Crystal  System  Functional  Remark  Result
Si(100)-(2×1) surface made up of H–Si–Si–NH2 dimers with all NH2 groups on one side of the row  band of the Si-N stretch of NH2 bonded to Si (mixed with the motion of the slab's own bonds; one mode per cell) at the reacting site after the step N-H* + MoO2Cl2 → N-MoO2Cl* + HCl, 1.2 nm² cell  GGA-PBEsol  the product may have lower forms  mean length of the bonds involved in the stretch 1.775 Å
In-Ga-Zn oxide (amorphous, 4:1:1 metal atomic ratio)  O atom (bonded to 2 In and 1 Ga at 1.83 to 2.18 Å), defect-free, quenched sample 3  LAK on r2SCAN geometries  such values missed their lab check; a learned potential made the glass  ¹⁷O quadrupole coupling constant (C_Q) 4.28 MHz
amorphous SiO2 surface model (OH coverage = 4.1 nm⁻²)  band of the bend of OH bonded to Si (the lower in wavenumber of 2 such; one mode per cell) at the reacting site after the step O-H* + SiMe3(NMe2) → O-SiMe2(NMe2)* + CH4, 1.5 nm² cell  r2SCAN+rVV10  not checked against measurements; one small patch, and a learned potential made the glass; noisy force constants; the product may have lower forms  absolute IR intensity A per cell (E-field perpendicular to the surface) 9.8 km/mol
gas-phase dissociation Al(iBu)3 → Al(iBu)2 + iBu  -  PBE0-D3(BJ)//ωB97X-D3(BJ)  not checked against measurements  bond dissociation energy (BDE) at 0 K 3.22 eV
amorphous In-Ga-O with In:Ga = 1:1  In atom (bonded to 5 O at 2.09 to 2.17 Å), defect-free, quenched sample 4  HSE06 on r2SCAN geometries  such values missed their lab check, which had only other elements; a learned potential made the glass  C_Q(¹¹⁵In) 268 MHz
single Cu atom on free-standing monolayer 1H-WSe2 with a V_WSe3 vacancy complex (one W and three neighbouring Se, cut from the upper face)  where it lands from below  r2SCAN+rVV10  this method missed its lab check  z − z_mid, with z_mid the mid-plane of the sheet -0.26 Å
amorphous In-Zn-O with In:Zn = 1:1  Zn atom (neighbours O at 1.96, 2.02 and 2.04 Å; nearest metal Zn at 2.78 Å; 1.72 Å from the defect) with the most spin in its sphere at an O vacancy (charge +1; the missing O was bonded to 1 In and 2 Zn; nearest metals Zn at 1.7 Å, Zn at 1.9 Å, In at 2.4 Å, In at 3.4 Å and Zn at 3.6 Å)  HSE06 on r2SCAN geometries  not checked against measurements; a learned potential made the glass; it may ionize in a larger cell; the isotropic part lacks core polarization; this form is never the stable one in HSE06  ⁶⁷Zn Fermi contact coupling constant 394 MHz; ⁶⁷Zn hyperfine principal value (smallest in magnitude) 383 MHz; ⁶⁷Zn hyperfine coupling Ayy (intermediate-magnitude principal value) 384 MHz; largest-magnitude principal component of the zinc-67 hyperfine interaction 416 MHz
tetragonal (P42/nmc) phase of ZrO2 doped with Lu on 6.25% of cation sites, with 1.56% of the O sites vacant for charge compensation  clamped to the polar phase's (001) plane at -2% biaxial strain, in its own lowest orientation, one quasi-random Zr30Lu2O63 cell  r²SCAN  not checked against measurements  direction-averaged optical permittivity 5.03